Simulation summary

When TiAuIn in F-43m, cubic is calculated with PBEsol+DMFT, the largest lasting moment of a d shell in the paramagnet is 0.007 μB and the largest instantaneous moment of a d shell is 1.663 μB.

When Ti2CuAl in P4/mmm, tetragonal is calculated with PBEsol+DMFT, the largest lasting moment of a d shell in the paramagnet is 0.401 μB, the largest instantaneous moment of a d shell is 1.693 μB and the mass enhancement of the quasiparticles is 1.420.

When VZr2Se3S3 in P1 is calculated with PBEsol+DMFT, the largest lasting moment of a d shell in the paramagnet is 1.128 μB, the largest instantaneous moment of a d shell is 1.971 μB and the mass enhancement of the quasiparticles is 2.056.

We ran PBEsol+DMFT on Rh4Sn7Pb in P-43m, cubic and found that its largest lasting moment of a d shell in the paramagnet is 0.021 μB, its largest instantaneous moment of a d shell is 1.109 μB and its mass enhancement of the quasiparticles is 1.030.

When LaScPd2Ga2 in P-3m1 is calculated with PBEsol+DMFT, the largest lasting moment of a d shell in the paramagnet is 0.013 μB, the largest instantaneous moment of a d shell is 0.772 μB and the mass enhancement of the quasiparticles is 1.005.

When Zr2RuSi2 in Immm, orthorhombic is calculated with PBEsol+DMFT, the largest lasting moment of a d shell in the paramagnet is 0.069 μB, the largest instantaneous moment of a d shell is 1.476 μB and the mass enhancement of the quasiparticles is 1.046.

We ran PBEsol+DMFT on NbAu4 in C2/m, monoclinic and found that its largest lasting moment of a d shell in the paramagnet is 0.483 μB, its largest instantaneous moment of a d shell is 1.838 μB and its mass enhancement of the quasiparticles is 1.252.

We ran PBEsol+DMFT on iron distannide (FeSn2) in P4/mmm, tetragonal and found that its largest lasting moment of a d shell in the paramagnet is 1.335 μB, its largest instantaneous moment of a d shell is 2.083 μB and its mass enhancement of the quasiparticles is 3.398.